Simulation summary

Crystal, System, Functional, Remark, Result
isolated system of one neutral iron atom and one neutral bromine atom, "lowest electronic state found, classical scattering by the repulsive part of the potential, by centre-of-mass energy", scalar-relativistic Hartree-Fock, not checked against measurements, momentum-transfer cross section (at 100 eV) 3.89 Å²; momentum-transfer cross section (at 300 eV) 2.39 Å²; momentum-transfer cross section (at 1000 eV) 1.27 Å²; momentum-transfer cross section (at 3000 eV) 0.635 Å²
isolated system of one neutral carbon atom and one neutral sulfur atom, "lowest electronic state found, classical scattering by the repulsive part of the potential, by centre-of-mass energy", scalar-relativistic r²SCAN, not checked against measurements, momentum-transfer cross section (at 100 eV) 1.97 Å²; momentum-transfer cross section (at 300 eV) 1.00 Å²; momentum-transfer cross section (at 1000 eV) 0.407 Å²
isolated system of one neutral helium atom and one neutral yttrium atom, "lowest electronic state found, classical scattering by the repulsive part of the potential, by centre-of-mass energy", scalar-relativistic PBE0, not checked against measurements, momentum-transfer cross section (at 100 eV) 1.68 Å²; momentum-transfer cross section (at 300 eV) 0.813 Å²; momentum-transfer cross section (at 1000 eV) 0.307 Å²; momentum-transfer cross section (at 3000 eV) 0.105 Å²
an isolated pair of neutral Y and Mo atoms, "lowest electronic state found, classical scattering by the repulsive part of the potential, by centre-of-mass energy", scalar-relativistic MP2, "not checked against measurements; less sure, as one determinant describes the pair poorly; far from CCSD(T), as second order isn't enough", momentum-transfer cross section (at 100 eV) 4.62 Å²; momentum-transfer cross section (at 300 eV) 3.04 Å²; momentum-transfer cross section (at 1000 eV) 1.69 Å²; momentum-transfer cross section (at 3000 eV) 0.879 Å²
isolated system of one neutral titanium atom and one neutral platinum atom, "lowest electronic state found, classical scattering by the repulsive part of the potential, by centre-of-mass energy", scalar-relativistic PBE0, not checked against measurements, momentum-transfer cross section (at 100 eV) 4.11 Å²; momentum-transfer cross section (at 300 eV) 2.69 Å²; momentum-transfer cross section (at 1000 eV) 1.54 Å²; momentum-transfer cross section (at 3000 eV) 0.833 Å²
an isolated pair of neutral O and Y atoms, "lowest electronic state found, classical scattering by the repulsive part of the potential, by centre-of-mass energy", scalar-relativistic CCSD(T), not checked against measurements, momentum-transfer cross section (at 100 eV) 2.58 Å²; momentum-transfer cross section (at 300 eV) 1.60 Å²; momentum-transfer cross section (at 1000 eV) 0.781 Å²
isolated system of one neutral palladium atom and one neutral iodine atom, "lowest electronic state found, classical scattering by the repulsive part of the potential, by centre-of-mass energy", scalar-relativistic PBE0, not checked against measurements, momentum-transfer cross section (at 100 eV) 5.34 Å²; momentum-transfer cross section (at 300 eV) 3.54 Å²; momentum-transfer cross section (at 1000 eV) 2.00 Å²; momentum-transfer cross section (at 3000 eV) 1.09 Å²
an isolated pair of neutral Cr and Bi atoms, "lowest electronic state found, classical scattering by the repulsive part of the potential, by centre-of-mass energy", scalar-relativistic PBE0, not checked against measurements, momentum-transfer cross section (at 100 eV) 5.01 Å²; momentum-transfer cross section (at 300 eV) 3.09 Å²; momentum-transfer cross section (at 1000 eV) 1.67 Å²; momentum-transfer cross section (at 3000 eV) 0.902 Å²
isolated system of one neutral palladium atom and one neutral cesium atom, "lowest electronic state found, classical scattering by the repulsive part of the potential, by centre-of-mass energy", scalar-relativistic PBE0, not checked against measurements, momentum-transfer cross section (at 100 eV) 5.31 Å²; momentum-transfer cross section (at 300 eV) 3.54 Å²; momentum-transfer cross section (at 1000 eV) 2.03 Å²; momentum-transfer cross section (at 3000 eV) 1.10 Å²
isolated system of one neutral sodium atom and one neutral cesium atom, "lowest electronic state found, classical scattering by the repulsive part of the potential, by centre-of-mass energy", scalar-relativistic MP2, not checked against measurements; the basis may hold a barely bound electron too tightly, momentum-transfer cross section (at 3000 eV) 0.529 Å²
isolated system of one neutral tin atom and one neutral iridium atom, "lowest electronic state found, classical scattering by the repulsive part of the potential, by centre-of-mass energy", scalar-relativistic r²SCAN, not checked against measurements, momentum-transfer cross section (at 100 eV) 5.59 Å²; momentum-transfer cross section (at 300 eV) 3.70 Å²; momentum-transfer cross section (at 1000 eV) 2.14 Å²; momentum-transfer cross section (at 3000 eV) 1.21 Å²
isolated system of one neutral potassium atom and one neutral ruthenium atom, "lowest electronic state found, classical scattering by the repulsive part of the potential, by centre-of-mass energy", scalar-relativistic MP2, "not checked against measurements; less sure, as one determinant describes the pair poorly", momentum-transfer cross section (at 100 eV) 3.84 Å²; momentum-transfer cross section (at 300 eV) 2.40 Å²; momentum-transfer cross section (at 1000 eV) 1.30 Å²; momentum-transfer cross section (at 3000 eV) 0.639 Å²
isolated system of one neutral lithium atom and one neutral mercury atom, "lowest electronic state found, classical scattering by the repulsive part of the potential, by centre-of-mass energy", scalar-relativistic PBE0, not checked against measurements, momentum-transfer cross section (at 100 eV) 2.34 Å²; momentum-transfer cross section (at 300 eV) 1.24 Å²; momentum-transfer cross section (at 1000 eV) 0.553 Å²; momentum-transfer cross section (at 3000 eV) 0.234 Å²
isolated system of one neutral argon atom and one neutral tungsten atom, "lowest electronic state found, classical scattering by the repulsive part of the potential, by centre-of-mass energy", scalar-relativistic Hartree-Fock, not checked against measurements, momentum-transfer cross section (at 100 eV) 4.45 Å²; momentum-transfer cross section (at 300 eV) 2.67 Å²; momentum-transfer cross section (at 1000 eV) 1.41 Å²; momentum-transfer cross section (at 3000 eV) 0.726 Å²
isolated system of one neutral strontium atom and one neutral silver atom, "lowest electronic state found, classical scattering by the repulsive part of the potential, by centre-of-mass energy", scalar-relativistic CCSD(T), not checked against measurements, momentum-transfer cross section (at 100 eV) 4.84 Å²; momentum-transfer cross section (at 300 eV) 3.09 Å²; momentum-transfer cross section (at 1000 eV) 1.77 Å²; momentum-transfer cross section (at 3000 eV) 0.928 Å²
isolated system of one neutral yttrium atom and one neutral mercury atom, "lowest electronic state found, classical scattering by the repulsive part of the potential, by centre-of-mass energy", scalar-relativistic LDA, not checked against measurements, momentum-transfer cross section (at 100 eV) 5.37 Å²; momentum-transfer cross section (at 300 eV) 3.46 Å²; momentum-transfer cross section (at 1000 eV) 2.00 Å²; momentum-transfer cross section (at 3000 eV) 1.10 Å²
an isolated pair of neutral V and Lu atoms, "lowest electronic state found, classical scattering by the repulsive part of the potential, by centre-of-mass energy", scalar-relativistic PBE0, not checked against measurements, momentum-transfer cross section (at 100 eV) 3.93 Å²; momentum-transfer cross section (at 300 eV) 2.53 Å²; momentum-transfer cross section (at 1000 eV) 1.45 Å²; momentum-transfer cross section (at 3000 eV) 0.783 Å²
an isolated pair of neutral Rb and La atoms, "lowest electronic state found, classical scattering by the repulsive part of the potential, by centre-of-mass energy", scalar-relativistic LDA, not checked against measurements, momentum-transfer cross section (at 100 eV) 5.79 Å²; momentum-transfer cross section (at 300 eV) 3.51 Å²; momentum-transfer cross section (at 1000 eV) 1.87 Å²; momentum-transfer cross section (at 3000 eV) 0.994 Å²
isolated system of one neutral zinc atom and one neutral gold atom, "lowest electronic state found, classical scattering by the repulsive part of the potential, by centre-of-mass energy", scalar-relativistic MP2, not checked against measurements, momentum-transfer cross section (at 100 eV) 4.66 Å²
isolated system of one neutral sulfur atom and one neutral scandium atom, "lowest electronic state found, classical scattering by the repulsive part of the potential, by centre-of-mass energy", scalar-relativistic ωB97M-V, not checked against measurements, momentum-transfer cross section (at 100 eV) 3.29 Å²; momentum-transfer cross section (at 300 eV) 1.94 Å²; momentum-transfer cross section (at 1000 eV) 0.878 Å²; momentum-transfer cross section (at 3000 eV) 0.384 Å²
isolated system of one neutral germanium atom and one neutral cesium atom, "lowest electronic state found, classical scattering by the repulsive part of the potential, by centre-of-mass energy", scalar-relativistic r²SCAN, not checked against measurements, momentum-transfer cross section (at 100 eV) 5.13 Å²; momentum-transfer cross section (at 300 eV) 3.12 Å²; momentum-transfer cross section (at 1000 eV) 1.71 Å²; momentum-transfer cross section (at 3000 eV) 0.897 Å²
an isolated pair of neutral Y and Nb atoms, "lowest electronic state found, classical scattering by the repulsive part of the potential, by centre-of-mass energy", scalar-relativistic MP2, "not checked against measurements; less sure, as one determinant describes the pair poorly; far from CCSD(T), as second order isn't enough", momentum-transfer cross section (at 100 eV) 4.75 Å²; momentum-transfer cross section (at 300 eV) 3.07 Å²; momentum-transfer cross section (at 1000 eV) 1.68 Å²; momentum-transfer cross section (at 3000 eV) 0.868 Å²
an isolated pair of neutral Sn and Re atoms, "lowest electronic state found, classical scattering by the repulsive part of the potential, by centre-of-mass energy", scalar-relativistic r²SCAN, not checked against measurements, momentum-transfer cross section (at 100 eV) 5.60 Å²; momentum-transfer cross section (at 300 eV) 3.62 Å²; momentum-transfer cross section (at 1000 eV) 2.08 Å²; momentum-transfer cross section (at 3000 eV) 1.18 Å²
isolated system of one neutral argon atom and one neutral tantalum atom, "lowest electronic state found, classical scattering by the repulsive part of the potential, by centre-of-mass energy", scalar-relativistic CCSD(T), not checked against measurements, momentum-transfer cross section (at 100 eV) 4.33 Å²; momentum-transfer cross section (at 300 eV) 2.62 Å²; momentum-transfer cross section (at 1000 eV) 1.39 Å²